| Crystal | Space group | Case | Theory | Remark | Result |
|---|---|---|---|---|---|
| Al3 Cu4 | C2/m | (100)-oriented surface, 12.7 Å film | PW91 | - | density of states within about 0.2 eV of the Fermi level 0.272 states/eV per atom |
| C1 N2 Nb2 Ta1 | Immm | (001)-oriented surface, 14.2 Å film | rev-vdW-DF2 | doubtful | density of states within about 0.2 eV of the Fermi level 0.439 states/eV per atom |
| Co1 Ni1 Pd1 Pt1 | P4mm | (110)-oriented surface, 3.8 Å film | GGA-PBE | - | density of states within about 0.2 eV of the Fermi level 1.535 states/eV per atom; spin polarisation near the Fermi level -77.69 %; largest spin moment on one atom 2.076 μB |
| CsCl-type VMn | - | (110)-oriented surface, 6.0 Å film | GGA-PBE | doubtful | density of states within about 0.2 eV of the Fermi level 1.139 states/eV per atom |
| N3 Ti2 Zr1 | I4/mmm | (110)-oriented surface, 4.4 Å film | GGA-PBE | - | density of states within about 0.2 eV of the Fermi level 0.522 states/eV per atom |
| ordered InP0.5Sb0.5 | R3m | - | GGA-PBE | doubtful | density of states within about 0.2 eV of the Fermi level 0.046 states/eV per atom |
| Ag1 Au1 | - | (11-20) film, about 7 Å thick, with Cu for the outermost Ag | GGA-PBEsol | doubtful | density of states within about 0.2 eV of the Fermi level 0.384 states/eV per atom |
| D019 MoCo3 | P6_3/mmc | (0001)-oriented surface, 8.2 Å film | GGA-PBE | - | density of states within about 0.2 eV of the Fermi level 1.115 states/eV per atom; spin polarisation near the Fermi level -35.44 %; largest spin moment on one atom 0.767 μB |
| PtNiSi2 | Pmn21 | (100) surface, 3.5 Å film | GGA-PBE | - | density of states within about 0.2 eV of the Fermi level 0.620 states/eV per atom |
| h-TiAl2 | - | (010)-oriented surface, 6.1 Å film | r²SCAN | doubtful: the k-mesh, or the interpolation on it, may be too coarse | density of states within about 0.2 eV of the Fermi level 0.381 states/eV per atom |
| zinc blende FeN | - | (110)-oriented surface, 9.0 Å film | WC | - | density of states within about 0.2 eV of the Fermi level 0.646 states/eV per atom |
| tetragonal BaFe2As2 | I4/mmm | (101) surface, 7.6 Å film | PW91 | doubtful | density of states within about 0.2 eV of the Fermi level 1.064 states/eV per atom |
| Ni2AsSb | P-6m2 | (11-20) surface, 9.4 Å film | r²SCAN | - | density of states within about 0.2 eV of the Fermi level 0.574 states/eV per atom |
| TiCoCuAl | P4mm | (110) surface, 9.9 Å film | r2SCAN+rVV10 | - | density of states within about 0.2 eV of the Fermi level 0.663 states/eV per atom |
| ordered CdS0.5Se0.5 | R-3m | - | GGA-PBE | doubtful | density of states within about 0.2 eV of the Fermi level 0.110 states/eV per atom |
| In1 Mn1 Ni2 | Fm-3m | (110)-oriented surface, 4.2 Å film | RPBE | - | density of states within about 0.2 eV of the Fermi level 0.663 states/eV per atom; spin polarisation near the Fermi level -14.31 %; largest spin moment on one atom 3.912 μB |